fluorinated m-ZrO2(-111), F areal density 18.0 × 10¹⁴ cm⁻², ligand transfer F* + NbCl5 → Cl* + NbFCl4, which hands Cl to a top Zr atom (originally bonded to 5 F and 3 O), 1.33 nm² surface cell by r2SCAN+rVV10 (remark: other bonds change too; the product has a lower form; the starting site has a lower form; the surface is metastable, as it has a lower form) → equilibrium length of the newly formed Cl-Zr bond in the optimized product structure 2.61 angstrom
β-ZrF4(100) with one added ZrF4 unit, ligand transfer F* + AlCl3 → Cl* + AlFCl2, which hands Cl to the added Zr atom (originally bonded to 6 F), 1.54 nm² surface cell by r2SCAN+rVV10 → equilibrium length of the newly formed Cl-Zr bond in the optimized product structure 2.62 angstrom